Relaxed structures from a DFT study of H2 adsorbed on bare TiN(111), ending in Ti

They can include metastable forms and reference structures, such as a clean host or a free molecule. Learned potentials proposed many of the starting structures, and made any amorphous part.

A slab (H2N36O12Ti48, net moment 9.1 μB), relaxed in r2SCAN+rVV10 with the first 48 atoms held:
98
Lattice="10.3475 0 0 -5.1737 8.9612 0 0 0 25" pbc="T T F"
O 1.725 0 5
O 6.898 0 5
O -0.862 1.494 5
O 4.311 1.494 5
O 1.725 2.987 5
O 6.898 2.987 5
O -0.862 4.481 5
O 4.311 4.481 5
O -3.449 5.974 5
O 1.725 5.974 5
O -0.862 7.468 5
O 4.311 7.468 5
Ti 3.449 0 5.95
Ti 8.623 0 5.95
Ti 0.862 1.494 5.95
Ti 6.036 1.494 5.95
Ti -1.725 2.987 5.95
Ti 3.449 2.987 5.95
Ti 0.862 4.481 5.95
Ti 6.036 4.481 5.95
Ti -1.725 5.974 5.95
Ti 3.449 5.974 5.95
Ti -4.311 7.468 5.95
Ti 0.862 7.468 5.95
N 0 0 7.17
N 5.174 0 7.17
N 2.587 1.494 7.17
N 7.761 1.494 7.17
N 0 2.987 7.17
N 5.174 2.987 7.17
N -2.587 4.481 7.17
N 2.587 4.481 7.17
N 0 5.974 7.17
N 5.174 5.974 7.17
N -2.587 7.468 7.17
N 2.587 7.468 7.17
Ti 1.725 0 8.389
Ti 6.898 0 8.389
Ti -0.862 1.494 8.389
Ti 4.311 1.494 8.389
Ti 1.725 2.987 8.389
Ti 6.898 2.987 8.389
Ti -0.862 4.481 8.389
Ti 4.311 4.481 8.389
Ti -3.449 5.974 8.389
Ti 1.725 5.974 8.389
Ti -0.862 7.468 8.389
Ti 4.311 7.468 8.389
N 3.451 0.003 9.629
N 8.624 0.004 9.629
N 0.864 1.496 9.628
N 6.038 1.496 9.629
N -1.723 2.991 9.63
N 3.451 2.99 9.629
N 0.864 4.484 9.629
N 6.038 4.484 9.629
N -1.722 5.977 9.63
N 3.451 5.977 9.629
N -4.31 7.47 9.629
N 0.865 7.471 9.63
Ti 0 0.001 10.869
Ti 5.174 0.002 10.867
Ti 2.586 1.492 10.867
Ti 7.762 1.492 10.87
Ti 0.001 2.988 10.867
Ti 5.175 2.988 10.867
Ti -2.588 4.481 10.866
Ti 2.587 4.482 10.866
Ti -0.001 5.974 10.87
Ti 5.176 5.979 10.872
Ti -2.585 7.468 10.869
Ti 2.588 7.468 10.867
N 1.73 0.008 12.088
N 6.904 0.004 12.086
N -0.862 1.498 12.085
N 4.313 1.497 12.082
N 1.727 2.992 12.082
N 6.903 2.99 12.084
N -0.862 4.488 12.085
N 4.314 4.486 12.083
N -3.443 5.973 12.086
N 1.726 5.979 12.085
N -0.859 7.471 12.085
N 4.307 7.472 12.084
Ti 3.466 0.011 13.212
Ti 8.634 0.003 13.219
Ti 0.863 1.515 13.211
Ti 6.041 1.503 13.216
Ti -1.715 2.998 13.213
Ti 3.456 2.997 13.207
Ti 0.867 4.489 13.216
Ti 6.045 4.481 13.209
Ti -1.725 5.984 13.218
Ti 3.447 5.986 13.209
Ti -4.304 7.483 13.214
Ti 0.867 7.481 13.215
H -3.844 7.381 15.035
H 5.728 7.754 15.049

A slab (H2N36O12Ti48, net moment 7.4 μB), relaxed in r2SCAN+rVV10 with the first 48 atoms held:
98
Lattice="10.3475 0 0 -5.1737 8.9612 0 0 0 25" pbc="T T F"
O 1.725 0 5
O 6.898 0 5
O -0.862 1.494 5
O 4.311 1.494 5
O 1.725 2.987 5
O 6.898 2.987 5
O -0.862 4.481 5
O 4.311 4.481 5
O -3.449 5.974 5
O 1.725 5.974 5
O -0.862 7.468 5
O 4.311 7.468 5
Ti 3.449 0 5.95
Ti 8.623 0 5.95
Ti 0.862 1.494 5.95
Ti 6.036 1.494 5.95
Ti -1.725 2.987 5.95
Ti 3.449 2.987 5.95
Ti 0.862 4.481 5.95
Ti 6.036 4.481 5.95
Ti -1.725 5.974 5.95
Ti 3.449 5.974 5.95
Ti -4.311 7.468 5.95
Ti 0.862 7.468 5.95
N 0 0 7.17
N 5.174 0 7.17
N 2.587 1.494 7.17
N 7.761 1.494 7.17
N 0 2.987 7.17
N 5.174 2.987 7.17
N -2.587 4.481 7.17
N 2.587 4.481 7.17
N 0 5.974 7.17
N 5.174 5.974 7.17
N -2.587 7.468 7.17
N 2.587 7.468 7.17
Ti 1.725 0 8.389
Ti 6.898 0 8.389
Ti -0.862 1.494 8.389
Ti 4.311 1.494 8.389
Ti 1.725 2.987 8.389
Ti 6.898 2.987 8.389
Ti -0.862 4.481 8.389
Ti 4.311 4.481 8.389
Ti -3.449 5.974 8.389
Ti 1.725 5.974 8.389
Ti -0.862 7.468 8.389
Ti 4.311 7.468 8.389
N 3.449 0.006 9.629
N 8.625 0.003 9.628
N 0.866 1.501 9.63
N 6.039 1.495 9.633
N -1.721 2.989 9.631
N 3.453 2.992 9.632
N 0.865 4.486 9.632
N 6.04 4.479 9.631
N -1.724 5.975 9.63
N 3.452 5.977 9.628
N -4.311 7.471 9.625
N 0.857 7.471 9.628
Ti 2.579 7.468 10.844
Ti 0 0.015 10.863
Ti 2.588 1.497 10.874
Ti 7.766 1.49 10.873
Ti 0.003 2.99 10.871
Ti 5.176 2.985 10.869
Ti -2.586 4.479 10.873
Ti 2.592 4.487 10.873
Ti -0.006 5.978 10.87
Ti 5.174 5.961 10.863
Ti -2.587 7.47 10.862
Ti -0.005 8.96 10.87
N 4.314 7.473 12.021
N 1.727 0.009 12.086
N 6.911 0.004 12.088
N -0.858 1.496 12.09
N 4.314 1.502 12.098
N 1.729 2.992 12.091
N 6.903 2.991 12.091
N -0.861 4.483 12.098
N 4.315 4.488 12.089
N -3.447 5.976 12.085
N 1.735 5.981 12.09
N -0.878 7.472 12.073
Ti 0.858 1.502 13.21
Ti 6.051 1.497 13.213
Ti -1.718 2.974 13.215
Ti 3.459 3.02 13.214
Ti 0.875 4.495 13.212
Ti 6.031 4.493 13.211
Ti -1.723 5.998 13.21
Ti 3.483 6.044 13.247
Ti 0.878 7.481 13.189
Ti 6.024 7.477 13.204
Ti 3.485 8.913 13.249
Ti -1.721 8.958 13.21
H 2.482 7.475 14.19
H 4.513 7.481 14.375

A slab (H2N36O12Ti48, net moment 5.2 μB), relaxed in rev-vdW-DF2 with the first 48 atoms held:
98
Lattice="10.362 0 0 -5.181 8.9737 0 0 0 25.035" pbc="T T F"
O 1.727 0 5.007
O 6.908 0 5.007
O -0.863 1.496 5.007
O 4.317 1.496 5.007
O 1.727 2.991 5.007
O 6.908 2.991 5.007
O -0.863 4.487 5.007
O 4.317 4.487 5.007
O -3.454 5.982 5.007
O 1.727 5.982 5.007
O -0.863 7.479 5.007
O 4.317 7.479 5.007
Ti 3.454 0 5.958
Ti 8.635 0 5.958
Ti 0.863 1.496 5.958
Ti 6.045 1.496 5.958
Ti -1.727 2.991 5.958
Ti 3.454 2.991 5.958
Ti 0.863 4.487 5.958
Ti 6.045 4.487 5.958
Ti -1.727 5.982 5.958
Ti 3.454 5.982 5.958
Ti -4.317 7.479 5.958
Ti 0.863 7.479 5.958
N 0 0 7.18
N 5.181 0 7.18
N 2.591 1.496 7.18
N 7.772 1.496 7.18
N 0 2.991 7.18
N 5.181 2.991 7.18
N -2.591 4.487 7.18
N 2.591 4.487 7.18
N 0 5.982 7.18
N 5.181 5.982 7.18
N -2.591 7.479 7.18
N 2.591 7.479 7.18
Ti 1.727 0 8.401
Ti 6.908 0 8.401
Ti -0.863 1.496 8.401
Ti 4.317 1.496 8.401
Ti 1.727 2.991 8.401
Ti 6.908 2.991 8.401
Ti -0.863 4.487 8.401
Ti 4.317 4.487 8.401
Ti -3.454 5.982 8.401
Ti 1.727 5.982 8.401
Ti -0.863 7.479 8.401
Ti 4.317 7.479 8.401
N 3.455 0.004 9.641
N 8.635 0.004 9.64
N 0.866 1.499 9.641
N 6.046 1.5 9.641
N -1.724 2.993 9.641
N 3.456 2.996 9.642
N 0.866 4.49 9.641
N 6.047 4.491 9.641
N -1.724 5.984 9.64
N 3.456 5.987 9.641
N -4.316 7.481 9.64
N 0.864 7.481 9.641
Ti 5.179 0.005 10.881
Ti 2.594 1.502 10.885
Ti 7.773 1.494 10.885
Ti 0.005 2.992 10.881
Ti 5.182 2.992 10.884
Ti -2.584 4.488 10.879
Ti 2.591 4.489 10.884
Ti -0.001 5.982 10.885
Ti 5.185 5.989 10.884
Ti -2.592 7.475 10.872
Ti 2.589 7.484 10.879
Ti 5.18 8.97 10.872
N 1.733 0.01 12.105
N 6.903 0.004 12.112
N -0.862 1.505 12.109
N 4.327 1.509 12.111
N 1.735 3.007 12.111
N 6.91 2.996 12.113
N -0.857 4.485 12.111
N 4.319 4.489 12.112
N -3.451 5.975 12.105
N 1.731 5.987 12.113
N -0.855 7.484 12.109
N 4.31 7.477 12.105
Ti 8.669 0.004 13.213
Ti 0.856 1.499 13.213
Ti 6.052 1.498 13.217
Ti -1.727 3.013 13.218
Ti 3.455 2.993 13.221
Ti 0.862 4.495 13.217
Ti 6.045 4.495 13.217
Ti -1.74 6.013 13.213
Ti 3.461 5.987 13.216
Ti -4.298 7.509 13.221
Ti 0.882 7.489 13.218
Ti -1.723 8.967 13.215
H 0.012 0.011 14.225
H -2.586 7.49 14.226

A slab (H2N36O12Ti48, net moment 6.5 μB), relaxed in vdW-DF2 with the first 48 atoms held:
98
Lattice="10.6041 0 0 -5.3021 9.1834 0 0 0 25.62" pbc="T T F"
O 1.768 0 5.124
O 7.069 0 5.124
O -0.883 1.531 5.124
O 4.418 1.531 5.124
O 1.768 3.061 5.124
O 7.069 3.061 5.124
O -0.883 4.592 5.124
O 4.418 4.592 5.124
O -3.535 6.122 5.124
O 1.768 6.122 5.124
O -0.883 7.653 5.124
O 4.418 7.653 5.124
Ti 3.534 0 6.098
Ti 8.837 0 6.098
Ti 0.883 1.531 6.098
Ti 6.186 1.531 6.098
Ti -1.768 3.061 6.098
Ti 3.534 3.061 6.098
Ti 0.883 4.592 6.098
Ti 6.186 4.592 6.098
Ti -1.768 6.122 6.098
Ti 3.534 6.122 6.098
Ti -4.418 7.653 6.098
Ti 0.883 7.653 6.098
N 0 0 7.348
N 5.302 0 7.348
N 2.651 1.531 7.348
N 7.953 1.531 7.348
N 0 3.061 7.348
N 5.302 3.061 7.348
N -2.651 4.592 7.348
N 2.651 4.592 7.348
N 0 6.122 7.348
N 5.302 6.122 7.348
N -2.651 7.653 7.348
N 2.651 7.653 7.348
Ti 1.768 0 8.597
Ti 7.069 0 8.597
Ti -0.883 1.531 8.597
Ti 4.418 1.531 8.597
Ti 1.768 3.061 8.597
Ti 7.069 3.061 8.597
Ti -0.883 4.592 8.597
Ti 4.418 4.592 8.597
Ti -3.535 6.122 8.597
Ti 1.768 6.122 8.597
Ti -0.883 7.653 8.597
Ti 4.418 7.653 8.597
N 3.536 0.001 9.862
N 8.839 0.003 9.862
N 0.884 1.532 9.862
N 6.187 1.533 9.862
N -1.767 3.065 9.862
N 3.535 3.062 9.862
N 0.885 4.594 9.862
N 6.187 4.594 9.862
N -1.766 6.126 9.862
N 3.536 6.125 9.862
N -4.417 7.655 9.863
N 0.886 7.655 9.862
Ti 0.001 -0.001 11.138
Ti 5.302 0 11.129
Ti 2.649 1.528 11.131
Ti 7.955 1.529 11.133
Ti 0 3.061 11.13
Ti 5.302 3.061 11.13
Ti -2.652 4.593 11.13
Ti 2.651 4.591 11.13
Ti -0.002 6.123 11.133
Ti 5.304 6.126 11.136
Ti -2.652 7.654 11.138
Ti 2.653 7.652 11.13
N 1.769 0.003 12.407
N 7.073 0.002 12.39
N -0.883 1.534 12.393
N 4.42 1.533 12.387
N 1.768 3.064 12.387
N 7.071 3.064 12.388
N -0.884 4.596 12.39
N 4.42 4.594 12.391
N -3.531 6.122 12.398
N 1.769 6.125 12.388
N -0.882 7.655 12.393
N 4.416 7.656 12.399
Ti 3.555 0.013 13.523
Ti 8.838 0.006 13.529
Ti 6.191 1.537 13.53
Ti 0.885 1.555 13.523
Ti -1.763 3.07 13.526
Ti 3.538 3.067 13.524
Ti 0.887 4.6 13.53
Ti 6.194 4.588 13.522
Ti -1.763 6.126 13.529
Ti 3.527 6.127 13.522
Ti -4.414 7.66 13.549
Ti 0.889 7.661 13.526
H -4.026 7.525 15.475
H 5.882 7.927 15.475

A slab (H2N36O12Ti48, net moment 7.6 μB), relaxed in RPBE with the first 48 atoms held:
98
Lattice="10.4686 0 0 -5.2343 9.066 0 0 0 25.2925" pbc="T T F"
O 1.745 0 5.059
O 6.979 0 5.059
O -0.872 1.512 5.059
O 4.361 1.512 5.059
O 1.745 3.022 5.059
O 6.979 3.022 5.059
O -0.872 4.533 5.059
O 4.361 4.533 5.059
O -3.489 6.044 5.059
O 1.745 6.044 5.059
O -0.872 7.555 5.059
O 4.361 7.555 5.059
Ti 3.489 0 6.02
Ti 8.724 0 6.02
Ti 0.872 1.512 6.02
Ti 6.107 1.512 6.02
Ti -1.745 3.022 6.02
Ti 3.489 3.022 6.02
Ti 0.872 4.533 6.02
Ti 6.107 4.533 6.02
Ti -1.745 6.044 6.02
Ti 3.489 6.044 6.02
Ti -4.361 7.555 6.02
Ti 0.872 7.555 6.02
N 0 0 7.254
N 5.234 0 7.254
N 2.617 1.512 7.254
N 7.852 1.512 7.254
N 0 3.022 7.254
N 5.234 3.022 7.254
N -2.617 4.533 7.254
N 2.617 4.533 7.254
N 0 6.044 7.254
N 5.234 6.044 7.254
N -2.617 7.555 7.254
N 2.617 7.555 7.254
Ti 1.745 0 8.487
Ti 6.979 0 8.487
Ti -0.872 1.512 8.487
Ti 4.361 1.512 8.487
Ti 1.745 3.022 8.487
Ti 6.979 3.022 8.487
Ti -0.872 4.533 8.487
Ti 4.361 4.533 8.487
Ti -3.489 6.044 8.487
Ti 1.745 6.044 8.487
Ti -0.872 7.555 8.487
Ti 4.361 7.555 8.487
N 3.491 0.003 9.739
N 8.726 0.004 9.74
N 0.874 1.514 9.739
N 6.109 1.514 9.741
N -1.744 3.026 9.741
N 3.491 3.024 9.74
N 0.874 4.536 9.741
N 6.109 4.536 9.739
N -1.743 6.048 9.74
N 3.491 6.047 9.739
N -4.36 7.558 9.739
N 0.875 7.558 9.741
Ti 0 0.002 10.995
Ti 5.234 0.001 10.993
Ti 2.616 1.509 10.994
Ti 7.853 1.51 10.996
Ti 0 3.023 10.993
Ti 5.234 3.023 10.993
Ti -2.618 4.535 10.993
Ti 2.618 4.534 10.993
Ti -0.002 6.045 10.996
Ti 5.236 6.048 10.996
Ti -2.615 7.556 10.995
Ti 2.619 7.555 10.993
N 1.749 0.007 12.244
N 6.984 0.003 12.236
N -0.871 1.515 12.236
N 4.364 1.514 12.231
N 1.746 3.026 12.231
N 6.982 3.027 12.233
N -0.873 4.539 12.236
N 4.364 4.537 12.235
N -3.484 6.043 12.236
N 1.748 6.049 12.234
N -0.87 7.558 12.237
N 4.358 7.56 12.236
Ti 3.507 0.013 13.35
Ti 0.875 1.533 13.35
Ti 3.494 3.03 13.349
Ti 6.116 4.534 13.349
Ti 3.487 6.053 13.349
Ti 8.731 0.005 13.357
Ti 6.113 1.52 13.355
Ti -1.739 3.032 13.353
Ti 0.877 4.543 13.355
Ti -1.744 6.053 13.357
Ti -4.356 7.565 13.355
Ti 0.878 7.565 13.353
H -3.926 7.459 15.225
H 5.805 7.876 15.227

A slab (H2N36O12Ti48, net moment 5.2 μB), relaxed in rev-vdW-DF2 with the first 48 atoms held:
98
Lattice="10.362 0 0 -5.181 8.9737 0 0 0 25.035" pbc="T T F"
O 1.727 0 5.007
O 6.908 0 5.007
O -0.863 1.496 5.007
O 4.317 1.496 5.007
O 1.727 2.991 5.007
O 6.908 2.991 5.007
O -0.863 4.487 5.007
O 4.317 4.487 5.007
O -3.454 5.982 5.007
O 1.727 5.982 5.007
O -0.863 7.479 5.007
O 4.317 7.479 5.007
Ti 3.454 0 5.958
Ti 8.635 0 5.958
Ti 0.863 1.496 5.958
Ti 6.045 1.496 5.958
Ti -1.727 2.991 5.958
Ti 3.454 2.991 5.958
Ti 0.863 4.487 5.958
Ti 6.045 4.487 5.958
Ti -1.727 5.982 5.958
Ti 3.454 5.982 5.958
Ti -4.317 7.479 5.958
Ti 0.863 7.479 5.958
N 0 0 7.18
N 5.181 0 7.18
N 2.591 1.496 7.18
N 7.772 1.496 7.18
N 0 2.991 7.18
N 5.181 2.991 7.18
N -2.591 4.487 7.18
N 2.591 4.487 7.18
N 0 5.982 7.18
N 5.181 5.982 7.18
N -2.591 7.479 7.18
N 2.591 7.479 7.18
Ti 1.727 0 8.401
Ti 6.908 0 8.401
Ti -0.863 1.496 8.401
Ti 4.317 1.496 8.401
Ti 1.727 2.991 8.401
Ti 6.908 2.991 8.401
Ti -0.863 4.487 8.401
Ti 4.317 4.487 8.401
Ti -3.454 5.982 8.401
Ti 1.727 5.982 8.401
Ti -0.863 7.479 8.401
Ti 4.317 7.479 8.401
N 3.456 0.004 9.642
N 8.637 0.002 9.641
N 0.866 1.499 9.642
N 6.046 1.5 9.642
N -1.724 2.993 9.64
N 3.456 2.996 9.642
N 0.863 4.49 9.642
N 6.046 4.489 9.64
N -1.726 5.986 9.641
N 3.453 5.986 9.64
N -4.315 7.481 9.641
N 0.865 7.482 9.641
Ti 0.005 0.001 10.881
Ti 5.182 0.001 10.884
Ti 2.59 1.497 10.884
Ti 7.778 1.497 10.88
Ti -0.002 2.991 10.885
Ti 5.185 2.998 10.884
Ti 2.588 4.493 10.879
Ti 7.769 4.484 10.871
Ti -0.003 5.987 10.882
Ti 5.18 5.98 10.872
Ti -2.586 7.484 10.885
Ti 2.591 7.476 10.885
N 1.734 0.016 12.111
N 6.91 0.005 12.112
N -0.857 1.493 12.111
N 4.319 1.498 12.112
N 1.73 2.995 12.113
N 6.911 2.984 12.105
N -0.855 4.493 12.11
N 4.309 4.486 12.105
N -3.448 5.993 12.105
N 1.722 5.987 12.111
N -0.854 7.492 12.111
N 4.318 7.488 12.109
Ti 3.455 0.001 13.221
Ti 8.635 0.021 13.218
Ti 0.861 1.503 13.218
Ti 6.045 1.503 13.217
Ti -1.741 3.022 13.213
Ti 3.461 2.996 13.217
Ti 0.882 4.497 13.218
Ti 6.063 4.518 13.221
Ti -1.723 5.976 13.214
Ti 3.488 5.985 13.213
Ti 0.871 7.481 13.218
Ti 6.036 7.481 13.214
H -2.588 4.502 14.221
H 5.192 5.992 14.222

A slab (H2N36O12Ti48, net moment 4.7 μB), relaxed in vdW-DF2 with the first 48 atoms held:
98
Lattice="10.6041 0 0 -5.3021 9.1834 0 0 0 25.62" pbc="T T F"
O 1.768 0 5.124
O 7.069 0 5.124
O -0.883 1.531 5.124
O 4.418 1.531 5.124
O 1.768 3.061 5.124
O 7.069 3.061 5.124
O -0.883 4.592 5.124
O 4.418 4.592 5.124
O -3.535 6.122 5.124
O 1.768 6.122 5.124
O -0.883 7.653 5.124
O 4.418 7.653 5.124
Ti 3.534 0 6.098
Ti 8.837 0 6.098
Ti 0.883 1.531 6.098
Ti 6.186 1.531 6.098
Ti -1.768 3.061 6.098
Ti 3.534 3.061 6.098
Ti 0.883 4.592 6.098
Ti 6.186 4.592 6.098
Ti -1.768 6.122 6.098
Ti 3.534 6.122 6.098
Ti -4.418 7.653 6.098
Ti 0.883 7.653 6.098
N 0 0 7.348
N 5.302 0 7.348
N 2.651 1.531 7.348
N 7.953 1.531 7.348
N 0 3.061 7.348
N 5.302 3.061 7.348
N -2.651 4.592 7.348
N 2.651 4.592 7.348
N 0 6.122 7.348
N 5.302 6.122 7.348
N -2.651 7.653 7.348
N 2.651 7.653 7.348
Ti 1.768 0 8.597
Ti 7.069 0 8.597
Ti -0.883 1.531 8.597
Ti 4.418 1.531 8.597
Ti 1.768 3.061 8.597
Ti 7.069 3.061 8.597
Ti -0.883 4.592 8.597
Ti 4.418 4.592 8.597
Ti -3.535 6.122 8.597
Ti 1.768 6.122 8.597
Ti -0.883 7.653 8.597
Ti 4.418 7.653 8.597
N 3.536 0.003 9.863
N 8.838 0.002 9.863
N 0.886 1.534 9.864
N 6.187 1.534 9.864
N -1.765 3.063 9.862
N 3.537 3.064 9.864
N 0.884 4.594 9.864
N 6.187 4.594 9.863
N -1.766 6.125 9.863
N 3.534 6.125 9.862
N -4.417 7.656 9.863
N 0.885 7.656 9.863
Ti 0.004 0 11.132
Ti 2.649 1.53 11.136
Ti 7.958 1.534 11.131
Ti -0.003 3.061 11.136
Ti 5.306 3.068 11.135
Ti 2.65 4.597 11.13
Ti 7.95 4.589 11.121
Ti -0.002 6.125 11.133
Ti 5.301 6.118 11.122
Ti -2.648 7.656 11.135
Ti 2.652 7.65 11.136
Ti 0 9.182 11.136
N 1.774 0.015 12.392
N 7.07 0.003 12.393
N -0.878 1.528 12.392
N 4.418 1.53 12.393
N 1.77 3.063 12.394
N 7.072 3.052 12.387
N -0.875 4.596 12.393
N 4.409 4.589 12.387
N -3.529 6.132 12.388
N 1.762 6.126 12.392
N -0.874 7.666 12.392
N 4.418 7.662 12.392
Ti 8.834 0.025 13.525
Ti 0.878 1.537 13.526
Ti 6.183 1.536 13.524
Ti -1.781 3.089 13.523
Ti 3.541 3.062 13.524
Ti 0.906 4.601 13.525
Ti 6.201 4.618 13.533
Ti -1.759 6.119 13.523
Ti 3.566 6.124 13.523
Ti 0.891 7.652 13.526
Ti 6.178 7.66 13.523
Ti -1.769 9.18 13.529
H -2.647 4.607 14.511
H 5.312 6.134 14.512

A slab (H2N36O12Ti48, net moment 5.9 μB), relaxed in RPBE with the first 48 atoms held:
98
Lattice="10.4686 0 0 -5.2343 9.066 0 0 0 25.2925" pbc="T T F"
O 1.745 0 5.059
O 6.979 0 5.059
O -0.872 1.512 5.059
O 4.361 1.512 5.059
O 1.745 3.022 5.059
O 6.979 3.022 5.059
O -0.872 4.533 5.059
O 4.361 4.533 5.059
O -3.489 6.044 5.059
O 1.745 6.044 5.059
O -0.872 7.555 5.059
O 4.361 7.555 5.059
Ti 3.489 0 6.02
Ti 8.724 0 6.02
Ti 0.872 1.512 6.02
Ti 6.107 1.512 6.02
Ti -1.745 3.022 6.02
Ti 3.489 3.022 6.02
Ti 0.872 4.533 6.02
Ti 6.107 4.533 6.02
Ti -1.745 6.044 6.02
Ti 3.489 6.044 6.02
Ti -4.361 7.555 6.02
Ti 0.872 7.555 6.02
N 0 0 7.254
N 5.234 0 7.254
N 2.617 1.512 7.254
N 7.852 1.512 7.254
N 0 3.022 7.254
N 5.234 3.022 7.254
N -2.617 4.533 7.254
N 2.617 4.533 7.254
N 0 6.044 7.254
N 5.234 6.044 7.254
N -2.617 7.555 7.254
N 2.617 7.555 7.254
Ti 1.745 0 8.487
Ti 6.979 0 8.487
Ti -0.872 1.512 8.487
Ti 4.361 1.512 8.487
Ti 1.745 3.022 8.487
Ti 6.979 3.022 8.487
Ti -0.872 4.533 8.487
Ti 4.361 4.533 8.487
Ti -3.489 6.044 8.487
Ti 1.745 6.044 8.487
Ti -0.872 7.555 8.487
Ti 4.361 7.555 8.487
N 3.492 0.004 9.742
N 8.726 0.002 9.741
N 0.875 1.515 9.742
N 6.109 1.515 9.742
N -1.742 3.024 9.74
N 3.492 3.026 9.742
N 0.873 4.536 9.742
N 6.108 4.535 9.739
N -1.743 6.048 9.741
N 3.489 6.048 9.74
N -4.359 7.559 9.741
N 0.874 7.559 9.741
Ti 0.004 0.001 10.995
Ti 5.235 0.001 10.999
Ti 2.616 1.511 10.999
Ti 7.858 1.513 10.994
Ti -0.002 3.022 10.999
Ti 5.239 3.03 10.998
Ti 2.615 4.539 10.993
Ti 7.849 4.53 10.983
Ti -0.002 6.048 10.996
Ti 5.233 6.041 10.984
Ti -2.613 7.56 10.998
Ti 2.618 7.553 10.999
N 1.752 0.016 12.237
N 6.98 0.006 12.238
N -0.867 1.509 12.236
N 4.363 1.513 12.238
N 1.749 3.026 12.239
N 6.983 3.015 12.229
N -0.863 4.54 12.234
N 4.354 4.533 12.229
N 1.74 6.048 12.236
N -3.483 6.055 12.229
N -0.862 7.569 12.237
N 4.363 7.566 12.233
Ti -1.76 3.057 13.346
Ti -1.74 6.037 13.347
Ti 3.526 6.048 13.346
Ti 6.098 7.558 13.347
Ti 3.49 0.001 13.358
Ti 8.724 0.023 13.353
Ti 0.869 1.519 13.353
Ti 6.107 1.52 13.352
Ti 3.497 3.027 13.352
Ti 0.892 4.544 13.353
Ti 6.127 4.567 13.354
Ti 0.881 7.557 13.353
H -2.614 4.549 14.364
H 5.246 6.055 14.365
